[r2SCANh] YAB (yttrium aluminum borate): high-frequency dielectric constant = 3.01, lowest optical phonon frequency ω_opt(Γ) = 84 cm^-1, frequency of the highest optical mode at the Γ point (LO–TO splitting included) = 1486 cm^-1
[r²SCAN] Cu2SrGeSe4(100) surface (#40): surface formation energy = 0.50 J/m^2